Task: estimate the HSE06+D3 result for CdIn2Te2Se2 (C2).
Answer: calculated direct gap E_g^dir 1.58 eV, calculated band gap including spin-orbit coupling 1.41 eV, crystal density 5.85 g/cc and ΔE vs. competing phases 11 meV/atom

Q: What does HSE06 give for monoclinic IrAuSe₄ (P2/m)?
A: The calculated direct gap E_g^dir is 1.28 eV and the calculated band gap including spin-orbit coupling is 0.56 eV.

Task: estimate the HSE06 result for MgGeTeO6 (P42nm).
Answer: calculated direct gap E_g^dir 3.15 eV

Task: estimate the r2SCAN+U result for antipovite (Cu₅O₁₀P₂).
Answer: calculated direct gap E_g^dir 2.00 eV

Q: What does HSE06 give for monoclinic Zr₂Na₅F₁₃ (C2/m)?
A: The calculated direct gap E_g^dir is 8.62 eV.

Q: What does r2SCANh give for orthorhombic BiCs₂Sb₂ (Fmmm)?
A: The calculated direct gap E_g^dir is 0.75 eV, the crystal density is 4.73 g/cc and the ΔE vs. competing phases is 16 meV/atom.

Q: What does HSEsol give for hexagonal AlMgLa₃S₇ (P6₃)?
A: The calculated direct gap E_g^dir is 3.45 eV, the calculated band gap including spin-orbit coupling is 3.09 eV, the crystal density is 4.29 g/cc and the ΔE vs. competing phases is -11 meV/atom.

Q: What does r2SCAN+U give for orthorhombic FeCaSiO₄ (Pnma)?
A: The calculated direct gap E_g^dir is 3.11 eV.

Q: What does HSE06 give for ZnP (Pbca)?
A: The calculated direct gap E_g^dir is 1.81 eV.

Q: What does HSE06 give for tetragonal ZnPr₂BaS₅ (I4/mcm) (remark: 4f levels left out)?
A: The calculated direct gap E_g^dir is 2.09 eV and the calculated band gap including spin-orbit coupling is 2.09 eV.

Measurements on HgAg2SI2 (orthorhombic) find a density of 6.35 g/cm³ (X-ray density).
Task: estimate the HSE06+D3 result for orthorhombic HgAg₂SI₂ (Cmc2₁).
Answer: calculated direct gap E_g^dir 2.39 eV, calculated band gap including spin-orbit coupling 2.24 eV, crystal density 6.51 g/cc and ΔE vs. competing phases 4 meV/atom

Measurements on Ga2O3 (C2/m) find a band gap of 4.9 eV (direct). Measurements on Ga2O3 (β, C2/m) find a smallest direct gap of 4.9 eV (ARPES).
Task: estimate the HSE06 result for Rh2O3(II)-type Ga₂O₃.
Answer: calculated direct gap E_g^dir 4.46 eV and calculated band gap including spin-orbit coupling 4.30 eV

Q: What does HSE06 give for monoclinic CaTe₃O₈ (C2/c)?
A: The calculated direct gap E_g^dir is 3.78 eV and the calculated band gap including spin-orbit coupling is 3.63 eV.

Task: estimate the HSE06 result for monoclinic Nb₃Ca₂O₈ (C2/m).
Answer: calculated direct gap E_g^dir 1.37 eV

Q: What does r2SCAN+U give for cubic Ni₃MgO₄ (Pm3̄m)?
A: The calculated direct gap E_g^dir is 3.99 eV.

Q: What does HSE06 give for tetragonal Cu₂AgPSe₄ (I4̄2m)?
A: The calculated direct gap E_g^dir is 1.25 eV and the calculated band gap including spin-orbit coupling is 1.21 eV.